4-layer WSe₂ slab in the AbA CaC AbA BaB configuration, stacking notation starts at the bottom, capitals mark anions by HSE06 on r²SCAN+rVV10 geometries (remark: not checked against measurements) → projected weight of the lowest-energy conduction band state on layer 1 from the bottom 13 %, projected weight of the lowest-energy conduction band state on layer 2 from the bottom 38 %, projected weight of the lowest-energy conduction band state on layer 3 from the bottom 34 %, projected weight of the lowest-energy conduction band state on layer 4 from the bottom 15 %